Computed values

At the r2SCAN+rVV10 shifted to the HSE06 gap level, monoclinic Ca1 Cl6 Cs2 Cu2 [C2/m, no. 12] shows a refractive index at long wavelengths of 1.73, an electronic permittivity of 2.99, a refractive index at 589 nm of 1.76, a birefringence at long wavelengths of 0.026, a birefringence at 589 nm of 0.025 and a Abbe number of 36.
At the r2SCAN+rVV10 shifted to the HSE06 gap level, rhombohedral Er1 S8 Sm3 Tl4 [R$\bar{3}$m, no. 166] shows a refractive index at long wavelengths of 2.59, an electronic permittivity of 6.70, a refractive index at 589 nm of 2.77, a birefringence at long wavelengths of 0.058, a birefringence at 589 nm of 0.074 and an onset of direct absorption at 1 per μm of 3.07 eV.
According to r2SCAN+rVV10 shifted to the HSE06 gap, orthorhombic Hg2 Mg1 S1 Se2 [Cmc2$_1$, no. 36] has a refractive index at long wavelengths of 2.63, an electronic permittivity of 6.89, a refractive index at 589 nm of 2.82, a birefringence at long wavelengths of 0.024, a birefringence at 589 nm of 0.072 and an onset of direct absorption at 1 per μm of 1.34 eV.
According to r2SCAN shifted to the HSE06 gap + spin-orbit coupling, monoclinic Bi1 P2 S7 Tl1 [P2$_1$/c, no. 14] has a refractive index at long wavelengths of 2.61, an electronic permittivity of 6.83, a refractive index at 589 nm of 2.89, a birefringence at long wavelengths of 0.094, a birefringence at 589 nm of 0.160 and an onset of direct absorption at 1 per μm of 2.49 eV.
At the r2SCAN shifted to the HSE06 gap level, orthorhombic As1 Ca1 Na1 O4 [Pnma, no. 62] shows a refractive index at long wavelengths of 1.64, an electronic permittivity of 2.68, a refractive index at 589 nm of 1.65, a birefringence at long wavelengths of 0.027, a birefringence at 589 nm of 0.028 and a Abbe number of 55.
At the r2SCAN shifted to the HSE06 gap level, K-phase YSiO$_2$N [C2/c, no. 15] shows a refractive index at long wavelengths of 1.85, an electronic permittivity of 3.44, a refractive index at 589 nm of 1.88, a birefringence at long wavelengths of 0.079, a birefringence at 589 nm of 0.085 and a Abbe number of 49.
According to r2SCAN shifted to the HSE06 gap, triclinic F1 La1 O3 Se1 [P$\bar{1}$, no. 2] has a refractive index at long wavelengths of 1.68, an electronic permittivity of 2.83, a refractive index at 589 nm of 1.71, a birefringence at long wavelengths of 0.160, a birefringence at 589 nm of 0.172 and a Abbe number of 43.
According to r2SCAN shifted to the HSE06 gap, NaAcOsO6 [P312] has a refractive index at long wavelengths of 2.44, an electronic permittivity of 5.97, a refractive index at 589 nm of 2.80, a birefringence at long wavelengths of 0.073, a birefringence at 589 nm of 0.166 and an onset of direct absorption at 1 per μm of 2.42 eV.
According to r2SCAN+rVV10 shifted to the HSE06 gap, ThBrCl3 [Cmcm] has a refractive index at long wavelengths of 1.86, an electronic permittivity of 3.46, a refractive index at 589 nm of 1.91, a birefringence at long wavelengths of 0.147, a birefringence at 589 nm of 0.170 and a Abbe number of 25.
At the r2SCAN+U shifted to the HSE06 gap level, trigonal Co1 Cu1 Ir1 O6 [P31c, no. 159] shows a refractive index at long wavelengths of 4.01, an electronic permittivity of 16.1, a refractive index at 589 nm of 4.02, a birefringence at long wavelengths of 0.096, a birefringence at 589 nm of 1.356 and an onset of direct absorption at 1 per μm of 1.31 eV.
At the r2SCAN shifted to the HSE06 gap level, orthorhombic FrOH·H$_2$O [Cmc2$_1$, no. 36] shows a refractive index at long wavelengths of 1.61, an electronic permittivity of 2.59, a refractive index at 589 nm of 1.62, a birefringence at long wavelengths of 0.031, a birefringence at 589 nm of 0.033 and a Abbe number of 59.
At the r2SCAN shifted to the HSE06 gap level, triclinic Rb$_2$Cu(H$_2$P$_2$O$_7$)$_2$·2H$_2$O [P$\bar{1}$, no. 2] shows a refractive index at long wavelengths of 1.48, an electronic permittivity of 2.18, a refractive index at 589 nm of 1.48, a birefringence at long wavelengths of 0.041, a birefringence at 589 nm of 0.043 and a Abbe number of 96.
At the r2SCAN+U shifted to the HSE06 gap level, monoclinic ordered K$_{0.5}$Na$_{0.5}$MnF$_3$ [Cm, no. 8] shows a refractive index at long wavelengths of 1.46, an electronic permittivity of 2.13, a refractive index at 589 nm of 1.47, a birefringence at long wavelengths of 0.004, a birefringence at 589 nm of 0.004 and a Abbe number of 72.
At the r2SCAN shifted to the HSE06 gap level, monoclinic K2 O4 Re1 [C2/m, no. 12] shows a refractive index at long wavelengths of 1.79, an electronic permittivity of 3.20, a refractive index at 589 nm of 1.87, a birefringence at long wavelengths of 0.099, a birefringence at 589 nm of 0.153 and an onset of direct absorption at 1 per μm of 2.32 eV.
According to r2SCAN shifted to the HSE06 gap, Bi2O(PO4) [C2/c] has a refractive index at long wavelengths of 2.16, an electronic permittivity of 4.68, a refractive index at 589 nm of 2.41, a birefringence at long wavelengths of 0.364, a birefringence at 589 nm of 0.813 and an onset of direct absorption at 1 per μm of 2.39 eV.
According to r2SCAN+rVV10 shifted to the HSE06 gap, HgZnSe2 [I-42d] has a refractive index at long wavelengths of 2.83, an electronic permittivity of 8.03, a refractive index at 589 nm of 2.98, a birefringence at long wavelengths of 0.051, a birefringence at 589 nm of 0.084 and an onset of direct absorption at 1 per μm of 1.06 eV.
At the r2SCAN shifted to the HSE06 gap level, cubic Ir1 K1 O6 Rb2 [Fm$\bar{3}$m, no. 225] shows a refractive index at long wavelengths of 2.42, an electronic permittivity of 5.87, a refractive index at 589 nm of 3.06, an onset of direct absorption at 1 per μm of 1.76 eV, a theoretical onset above band gap of 0.31 eV and an onset of direct absorption at 10 per μm of 2.37 eV.
At the r2SCAN shifted to the HSE06 gap level, rhombohedral F4 H3 Li1 [R$\bar{3}$c, no. 167] shows a refractive index at long wavelengths of 1.35, an electronic permittivity of 1.81, a refractive index at 589 nm of 1.35, a birefringence at long wavelengths of 0.069, a birefringence at 589 nm of 0.070 and a Abbe number of 140.
At the r2SCAN shifted to the HSE06 gap level, monoclinic Pb2 S6 Sc1 U1 [P2$_1$/c, no. 14] shows a refractive index at long wavelengths of 2.91, an electronic permittivity of 8.47, a refractive index at 589 nm of 3.41, a birefringence at long wavelengths of 0.046, a birefringence at 589 nm of 0.158 and an onset of direct absorption at 1 per μm of 2.16 eV.
At the r2SCAN shifted to the HSE06 gap level, Zn2Al2S5 [P21] shows a refractive index at long wavelengths of 2.21, an electronic permittivity of 4.86, a refractive index at 589 nm of 2.28, a birefringence at long wavelengths of 0.017, a birefringence at 589 nm of 0.019 and a Abbe number of 23.
According to r2SCAN+rVV10 shifted to the HSE06 gap, HgFeCl14 [C2] has a refractive index at long wavelengths of 2.16, an electronic permittivity of 4.69, a refractive index at 589 nm of 2.38, a birefringence at long wavelengths of 0.372, a birefringence at 589 nm of 0.534 and an onset of direct absorption at 1 per μm of 1.27 eV.
At the r2SCAN shifted to the HSE06 gap + spin-orbit coupling level, Rb3HPo [Pm-3m] shows a refractive index at long wavelengths of 2.06, an electronic permittivity of 4.24, a refractive index at 589 nm of 2.29, an onset of direct absorption at 1 per μm of 2.34 eV, a theoretical onset above band gap of 0.03 eV and an onset of direct absorption at 10 per μm of 2.98 eV.
At the r2SCAN shifted to the HSE06 gap level, monoclinic KVO$_2$(SO$_4$)·3H$_2$O [P2$_1$, no. 4] shows a refractive index at long wavelengths of 1.67, an electronic permittivity of 2.79, a refractive index at 589 nm of 1.70, a birefringence at long wavelengths of 0.116, a birefringence at 589 nm of 0.125 and a Abbe number of 35.
According to r2SCAN shifted to the HSE06 gap + spin-orbit coupling, BaPa2N4 [Fd-3m] has a refractive index at long wavelengths of 2.53, an electronic permittivity of 6.40, a refractive index at 589 nm of 2.68, a Abbe number of 12, an onset of direct absorption at 1 per μm of 3.28 eV and a theoretical onset above band gap of 0.18 eV.
At the r2SCAN+rVV10 shifted to the HSE06 gap level, trigonal F1 Rh1 Se1 [P3m1, no. 156] shows a refractive index at long wavelengths of 2.92, an electronic permittivity of 8.51, a refractive index at 589 nm of 3.28, a birefringence at long wavelengths of 0.732, a birefringence at 589 nm of 1.003 and an onset of direct absorption at 1 per μm of 2.78 eV.
At the r2SCAN+rVV10 shifted to the HSE06 gap level, C15H7NO3S [P-1] shows a refractive index at long wavelengths of 2.07, an electronic permittivity of 4.27, a refractive index at 589 nm of 2.31, a birefringence at long wavelengths of 0.876, a birefringence at 589 nm of 1.284 and an onset of direct absorption at 1 per μm of 2.51 eV.
According to r2SCAN shifted to the HSE06 gap, cubic ordered Rb$_{0.25}$Li$_{0.75}$PaO$_3$ [Im$\bar{3}$, no. 204] has a refractive index at long wavelengths of 1.98, an electronic permittivity of 3.94, a refractive index at 589 nm of 2.02, a Abbe number of 36, an onset of direct absorption at 1 per μm of 5.35 eV and a theoretical onset above band gap of 0.25 eV.
According to r2SCAN shifted to the HSE06 gap, rhombohedral Cs4 La3 O8 Y1 [R$\bar{3}$m, no. 166] has a refractive index at long wavelengths of 1.91, an electronic permittivity of 3.65, a refractive index at 589 nm of 1.95, a birefringence at long wavelengths of 0.059, a birefringence at 589 nm of 0.062 and a Abbe number of 35.
According to r2SCAN+rVV10 shifted to the HSE06 gap, triclinic C$_{18}$H$_{19}$NO$_2$ [P$\bar{1}$, no. 2] has a refractive index at long wavelengths of 1.74, an electronic permittivity of 3.04, a refractive index at 589 nm of 1.79, a birefringence at long wavelengths of 0.209, a birefringence at 589 nm of 0.228 and a Abbe number of 22.
According to r2SCAN shifted to the HSE06 gap, trigonal H2 I1 N3 Sr6 [P$\bar{3}$m1, no. 164] has a refractive index at long wavelengths of 2.20, an electronic permittivity of 4.86, a refractive index at 589 nm of 2.37, a birefringence at long wavelengths of 0.061, a birefringence at 589 nm of 0.094 and a Abbe number of 8.3.
According to r2SCAN+rVV10 shifted to the HSE06 gap, monoclinic Cl3 Ge1 Na1 [P2$_1$/c, no. 14] has a refractive index at long wavelengths of 1.83, an electronic permittivity of 3.34, a refractive index at 589 nm of 1.88, a birefringence at long wavelengths of 0.078, a birefringence at 589 nm of 0.103 and a Abbe number of 21.
At the r2SCAN shifted to the HSE06 gap level, orthorhombic Cu1 Li1 O4 Sb1 [Imma, no. 74] shows a refractive index at long wavelengths of 1.88, an electronic permittivity of 3.55, a refractive index at 589 nm of 1.93, a birefringence at long wavelengths of 0.075, a birefringence at 589 nm of 0.081 and a Abbe number of 23.